Calculated properties

| Crystal | Space group | System | Method | Result |
|---|---|---|---|---|
| Co2AlGe | Fm-3m | neutral Ge-on-Al antisite, 32-atom cell | r2SCAN meta-GGA | density of states within about 0.4 eV of the Fermi level 0.284 states/eV per atom; spin polarisation near the Fermi level 35.07 %; net spin moment of the cell 11.67 μB; largest spin moment on one atom 0.856 μB |
| titanium manganese selenide Ti4MnSe8 | R-3m, rhombohedral | - | DFT-LDA | density of states within about 0.4 eV of the Fermi level 0.543 states/eV per atom; spin polarisation near the Fermi level 1.78 %; largest spin moment on one atom 4.300 μB |
| cobalt palladium sulfide Co8PdS8 | I4/mmm, tetragonal | tin-for-cobalt substitution (Sn_Co), on 1 of 16 sublattice sites | DFT-LDA | density of states within about 0.4 eV of the Fermi level 0.645 states/eV per atom |
| Co-Ni-Al compound Co2NiAl3 | P3m1, trigonal | neutral cobalt antisite on the nickel site (Co_Ni), simulation box of 54 atoms | vdW-DF-cx | density of states within about 0.4 eV of the Fermi level 0.735 states/eV per atom; spin polarisation near the Fermi level -36.11 %; net spin moment of the cell 21.92 μB; largest spin moment on one atom 1.365 μB |
| ordered SrMg2Sn0.5Ge1.5 | P-4m2, tetragonal | neutral magnesium vacancy (V_Mg) (site 3 of 3), simulation box of 30 atoms | DFT (PBEsol) | density of states within about 0.4 eV of the Fermi level 0.305 states/eV per atom |
| ScTe | P63/mmc | Au substituting for Sc, 1 in 16 | optB88-vdW | density of states within about 0.4 eV of the Fermi level 0.698 states/eV per atom |
| beta1-Cu3Al | Fm-3m, cubic | - | DFT-LDA | density of states within about 0.4 eV of the Fermi level 0.267 states/eV per atom |
| W-Cr compound W8Cr | I4/mmm, tetragonal | - | HISS | density of states within about 0.4 eV of the Fermi level 0.292 states/eV per atom |